With PBEsol, we obtain for the (110) facet of NbZrHfN₃ [#107] (4.5 Å thin film) a work function of 3.0 eV.